Computed values

## Fe2CoGe (space group P4/mmm)
GGA-PBEsol results
remark: without LO-TO splitting
highest phonon wavenumber at q = 0 (without LO–TO splitting): 293 cm^-1

## Co3Nb2Ti4 (space group P-3m1)
SevenNet-l3i5 (machine-learned potential) results
remark: without LO-TO splitting
highest phonon wavenumber at q = 0 (without LO–TO splitting): 250 cm^-1